DFT results

transition-state theory on HSE06-D3(BJ)//r²SCAN+rVV10 run on clean 2×1 reconstruction of Si(001), using a four-dimer slab cell, reaction SiHCl3(g) → SiHCl2* + Cl* (dissociative adsorption; the two halves go to the two atoms of one dimer) at whichever two nearby dimer atoms give the lowest path (bare Si and bare Si), 1.18 nm² surface cell (remark: r2SCAN+rVV10 missed its lab check on barriers) finished: log k (base 10, s⁻¹) referenced to the adsorbed state, T = 800 °C = 11.3, log k (base 10, s⁻¹) referenced to the adsorbed state, T = 1000 °C = 11.4